First-principles data

N on O's site with added H near the interface of amorphous SiO2 on amorphous InGaZnO4 (model 2), 1.8 Å deep in a-SiO2, measured from interface 1
functional: HSE06
remark: one site in one model; a metastable level; the passivant doesn't stay bonded at the defect; this method missed its lab check
transition level above valence band of amorphous InGaZnO4 (+2/+1): 1.11 eV
transition level above valence band of amorphous InGaZnO4 (+1/0): 0.52 eV

Mg_Ga near the a-Al2O3/a-InGaZnO4 interface, 2.3 Å deep in a-InGaZnO4, measured from interface 1
functional: r2SCAN
remark: one site in one model; a metastable level in HSE06; the glass itself may hold the carrier; includes a wider rearrangement of the stack; the same calculation in HSE06 missed its lab check
transition level above valence band of amorphous InGaZnO4 (+1/0): 0.91 eV